Task: estimate the HSE06 result for a missing C atom near the interface of SiO2 on the polar faces of 4H-SiC (6.4 Å from the SiO2/4H-SiC(0001) interface (Si face, interface 1), on the SiC side, site bonded to 4 Si) (remark: one site in one model; shallow levels aren't counted).
Answer: stable charge with the Fermi level at the VBM of 4H-SiC 2 e and stable charge with the Fermi level at the CBM of 4H-SiC -2 e

Task: estimate the r2SCAN+rVV10 result for vacancy-compensated Y-doped Pca2₁ HfO2, Y on 6.25% of cation sites and vacancies on 1.56% of O sites (film orientation (111), biaxial strain +2%, alloy model: one Hf30Y2O63 SQS, domain state: single, tensor axes: 1 = long axis, 3 = P direction from the fluorite reference).
Answer: clamped-ion piezoelectric constant e33 0.55 C/m², internal-strain part of the piezoelectric constant e33 -1.93 C/m² and clamped-ion elastic constant C33 426 GPa

Q: What does r2SCAN with semicore states give for an O atom (bonded to 2 Ga and 1 Zn at 1.84 to 2.11 Å) in a-GaZnO (Ga:Zn = 5:1) (pristine structure from quench run 2) (remark: such values missed their lab check; a learned potential made the glass)?
A: The quadrupole coupling C_Q of ¹⁷O is 5.05 MHz.

Task: estimate the HSE06 result for P at an interstitial site in t-tellurium (atoms exchanged with reservoirs of the pure elements) (remark: an unsure finite-size correction; a lower state may be missing; not checked against measurements).
Answer: formation energy with Fermi level in mid gap 2.32 eV, most stable charge with Fermi level in mid gap -1 e, formation energy with Fermi level at valence band top (charge +1) 1.99 eV, formation energy with Fermi level at valence band top (charge 0) 2.34 eV and formation energy with Fermi level at valence band top (charge -1) 2.68 eV

Q: What does rev-vdW-DF2 give for OH on CsCl-type RuSi(110) with mixed Ru/Si termination (surface cell area 0.97 nm²) (remark: not checked against measurements; the surface itself rearranges)?
A: The mean formation energy per adsorbate (14.4 per nm², against H2O(g) and H2(g)) is -0.35 eV.

Task: estimate the PBE0-D3(BJ)/SMD//B3LYP-D4 with no outer waters result for the aqueous conversion of [Ga(H3SiO4)(OH)(H2O)4]⁺ (octahedral, singlet, ligand bound by 1 O, protonated at O ×3) to [Ga(H3SiO4)(OH)(H2O)3]⁺ (trigonal bipyramidal, singlet, ligand bound by 1 O, protonated at O ×3) (balanced by liquid water; ligand, in any protonation state: silicate) (remark: not checked against measurements).
Answer: standard Gibbs energy change at 25 °C 3.4 kJ/mol

Q: What does PBEsol on r2SCAN geometries give for an extra Na atom in hydrogenated amorphous silicon carbonitride (SiCN:H) with 39% H (mean over cells' lowest sites) (remark: not checked against measurements; the glass is a bond-switching model; charge or spin leaves the guest in some cells)?
A: The transition level above valence band (+1/0) is 2.71 eV.

Task: estimate the scalar-relativistic PBE0 result for the isolated neutral N–Cs diatomic system (most stable electronic state found, E = 0 for the dissociated atoms) (remark: not checked against measurements).
Answer: interaction energy (0.5 Å apart) 786.7 eV, interaction energy (0.6 Å apart) 451.2 eV, interaction energy (0.7 Å apart) 275.5 eV, interaction energy (0.8 Å apart) 174.8 eV, interaction energy (0.9 Å apart) 111.0 eV and interaction energy (1 Å apart) 68.89 eV

Q: What does r2SCAN+rVV10 give for wurtzite AlN co-doped with Zn (8.33% of cation sites) and Si (8.33% of cation sites) ((0001) film, +3% biaxial strain, one Al40Zn4Si4N48 SQS)?
A: The effective coordination number of N is 3.8 and the mean bond length of N is 1.905 Å.

Task: estimate the r2SCAN on r2SCAN+rVV10 geometries result for a proton bound to O at the head-to-tail 90° domain wall on (101) in tetragonal PbTiO3 (charge: +1, defect position (nonpolar parent cell): (0.5, 0, 0.5), domain-wall area per defect: 89 Å²) (remark: not checked against measurements; a lower bound).
Answer: barrier for the same area of wall without the defect 0.047 eV

Task: estimate the r²SCAN result for H_i in a-In-Ga-O (In:Ga = 1:1) (remark: a learned potential made the glass; not checked against measurements; some of its traps are shallow in r2SCAN, and may ionise in a larger cell).
Answer: standard deviation over sites of the energy as a hydroxyl beside two trapped electrons less that as a hydride (charge -1) 0.35 eV

Task: estimate the r2SCAN + transition-state theory with r2SCAN vibrations result for Al5Mo [R-3c] (stoichiometric crystal) (remark: this method missed its lab check on diffusion in compounds; a lower path may exist).
Answer: Arrhenius activation energy at 300 °C of the net-transport (not tracer) diffusivity of Al (along c) 1.68 eV, log10 of the net-transport (not tracer) diffusivity of Al in cm²/s at 100 °C (along c) -24.4, log10 of the net-transport (not tracer) diffusivity of Al in cm²/s at 300 °C (along c) -16.5, log10 of the net-transport (not tracer) diffusivity of Al in cm²/s at 400 °C (along c) -14.3, prefactor of the net-transport (not tracer) diffusivity of Al (along c) 0.02 cm²/s and activation volume of the net-transport (not tracer) diffusivity of Al (along c) 0.86 atomic volumes

Task: estimate the r2SCAN+rVV10 on rev-vdW-DF2 geometries result for an ordered monolayer of the thiol C10H5F17S (R-SH → RS* + ½ H2, R = 1H,1H,2H,2H-perfluorodecyl) on adsorbate-free W(110) surface (areal density 2.83 nm⁻², 1-molecule supercell) (remark: not checked against measurements).
Answer: reaction energy per molecule (from the uncoated surface and the gas, negative if favourable) -3.37 eV and work function of the uncoated surface 5.03 eV

Task: estimate the r²SCAN result for Ge (Fd-3m) with In on 1.85% of the Ge sites (8.1×10²⁰ cm⁻³) (periodic array of neutral dopants, at the undoped r2SCAN lattice, no spin-orbit coupling, conduction band edge taken at L) (remark: not checked against measurements).
Answer: Fermi level below the valence band edge 0.358 eV and Fermi level below the conduction band edge 0.702 eV

Q: What does RPBE//rev-vdW-DF2 give for SiH3N(CH3)2/C54-TiSi2(131) (Si/Ti-terminated, axis convention a < b < c) (remark: the same calculation in rev-vdW-DF2 missed its lab check; some starts fell apart, so it may be short-lived)?
A: The adsorption energy (negative if bound) is -0.63 eV and the formation energy (against CH4(g), NH3(g), SiH4(g) and H2(g)) is 1.50 eV.

Q: What does r2SCAN on r2SCAN+rVV10 geometries give for an N atom (bonded to H and 2 C) of intact adsorbed imidazole on bare Cu(111) slab (surface coverage 1.14 nm⁻²) (remark: the hole is probably overscreened in this small cell; a charge-transfer final state, so the main line may lie higher)?
A: The Bader charge of N (with the core hole, counting its charge) is -1.24 e and the adsorbate's gain of Bader electrons with the core hole (which overstates the charge transfer) is 0.73.

Task: estimate the r2SCAN+rVV10 result for the reaction [C5H7O2]* + HfCp2Me2 → Me* + [C5H7O2]Hf(C5H5)2Me* (HfCp2Me2 = bis(cyclopentadienyl)dimethylhafnium) at a full inhibitor layer of acetylacetone (enol) (bound by Hacac + OH* → C5H7O2* + H2O; 3.3 per nm²) on amorphous HfO2 with 6.7 OH/nm² (1.19 nm² supercell) (remark: an unconfirmed saddle; one patch of a glass that a learned potential made).
Answer: reacting Hf-O distance at the transition state (shorter of two) 2.22 Å, reacting Hf-O distance at the transition state (longer of two) 4.26 Å, reacting C-Hf distance at the transition state (shorter of two) 2.49 Å and reacting C-Hf distance at the transition state (longer of two) 2.60 Å

Task: estimate the ωB97X-D3(BJ) result for the reactant complex of the gas-phase protolysis Cu(acac)2 + N2H4 → Cu(NH2NH)(acac) + Hacac (doublet; Hacac: acetylacetone (enol), acac: acetylacetonate).
Answer: H-O distance (bond that the reaction forms) 2.33 Å and H-O Mayer bond order (bond that the reaction forms) 0.00

Q: What does r2SCAN+rVV10 give for a single Al adatom on clean tetragonal W2N(001) (β-Mo2N structure) (remark: this method missed its lab check on barriers; the slab's magnetism may be an artefact; the surface is metastable, as it has a lower form)?
A: The hopping diffusion barrier in the easiest direction is 1.094 eV.

Q: What does PBEsol give for Y2Pd2In intermetallic [P4/mbm, No. 127] (r²SCAN geometry)?
A: The ballistic conductance per area (across the (001) plane) is 0.432 ×10¹⁵ S/m², the ballistic conductance per area (across the (100) plane) is 0.371 ×10¹⁵ S/m², the ballistic conductance per area (across the (110) plane) is 0.375 ×10¹⁵ S/m², the ballistic conductance per area (across the (101) plane) is 0.454 ×10¹⁵ S/m² and the ballistic conductance per area (across the (111) plane) is 0.461 ×10¹⁵ S/m².

Task: estimate the HSE06 result for Au on Si's site in 4H-SiC [P63mc] (on the hexagonal site of Si, net spin 3 μB at charge 0 and 2 μB at charge -1) (remark: from an extrapolated curve; such barriers missed their lab check, and real ones can be far lower).
Answer: classical capture barrier from the configuration-coordinate curves (electron capture at charge 0) 1.63 eV

Q: What does PBE0-D3(BJ)//ωB97X-D3(BJ) give for the gas-phase dissociative ionization e⁻ + Hf(OMe)4(NHMe2) → Hf(OMe)4⁺ + HNMe2 + 2 e⁻ (remark: not checked against measurements)?
A: The thermochemical threshold energy at 0 K is 9.64 eV.

Q: What does r2SCAN+rVV10 give for an N atom (in C6H18MoN3; bonded to 2 C and Mo; one of 3 alike) of reacted Mo(NMe2)4 (split into C6H18MoN3 (on O) and C2H6N (on Si)) on dehydrated amorphous SiO2 with strained, exposed Si sites and 1.4 free OH/nm² (surface coverage 0.69 nm⁻²) (remark: one small patch, and a learned potential made the glass; the surface is metastable, as it has a lower form; other products may be lower)?
A: The bond length N-C is 1.45 Å, the bond length N-Mo is 1.93 Å and the height above the adsorbate-free surface's top heavy atom is 1.7 Å.

Q: What does r²SCAN give for hydrogen interstitial close to the amorphous HfO2/amorphous SiO2 interface (on the a-SiO2 side, 0.5 Å from interface 2, bonds: 1 O at charge +1, 1 Si at charge -1) (remark: one site in one model; a metastable level in HSE06; the H stays a proton, with its electrons on the stack's own atoms; the same calculation in HSE06 missed its lab check)?
A: The transition level above valence band of amorphous HfO2 (0/-1) is 1.74 eV.